Task: estimate the LAK result for AuIn (space group P6_3/mmc, no. 194).
Answer: volume 24.7 Å³/atom

Task: estimate the r2SCAN+rVV10 result for Mg3Hf3Ir3In2Ga (space group Imm2, no. 44).
Answer: volume 17.0 Å³/atom

Task: estimate the SevenNet-0 (machine-learned potential) result for Fe2Ni2In (space group R-3m, no. 166).
Answer: volume 13.3 Å³/atom

Q: What does SevenNet-0 (machine-learned potential) give for LaNiAgGa (space group R3m, no. 160)?
A: The volume is 20.6 Å³/atom.